DFT results

initially bare Ge(100), with buckled dimers (p(2×2)), then modified (added HF: 1.6 per nm²), recoil ejection of H from the surface, kick along the outward normal to the H atom, which has 1 H-Ge bond to the surface and lies 0.15 Å below the highest atom, 1.28 nm² cell at 0 K, one trajectory after a recoil of 3.278 eV; r²SCAN molecular dynamics; increase in potential energy at t = 2.28 fs: 1.04 eV; increase in potential energy at t = 5.35 fs: 2.32 eV; increase in potential energy at t = 9.99 fs: 2.81 eV; increase in potential energy at t = 16.62 fs: 3.02 eV